RbRa4F10 in I4/mmm
functional: r2SCAN
total spin magnetic moment with spin-orbit coupling: 0.95 μB per formula unit

Fe15Ir in Pm-3m
functional: r2SCAN
partial DOS of Fe 3d states at EF per eV and Fe atom: 0.67
partial DOS of Ir 5d states at EF per eV and Ir atom: 0.44

BaAu4Ge2 in C2/m
functional: r2SCAN
maximum ρλ over the transport axes: 45.0 ×10⁻¹⁶ Ω m²

CuSc5Te8 in F-43m
functional: r²SCAN + spin-orbit coupling
VB split-off energy: 0.53 eV
valence-band spin splitting: 0.00 meV
conduction-band spin splitting Δc: 0.00 meV

Mg2Nb2O7 in C2/m
functional: r2SCAN
elastic modulus c46: 2.2 GPa

La4SiTe2Se in P2/m
functional: r²SCAN+rVV10
Bader partial charge averaged over La sites: 1.54 e
Bader partial charge averaged over Si sites: -1.97 e
Bader partial charge averaged over Te sites: -1.36 e
Bader partial charge averaged over Se sites: -1.48 e

C32H26CoF6N2O6 in P-1
functional: r²SCAN+rVV10
magnetic moment at the N site: 0.03 μB
magnetic moment at the Co site: 2.57 μB

D023 MnPd3
functional: r2SCAN
density of states at the Fermi level: 0.77 per eV per atom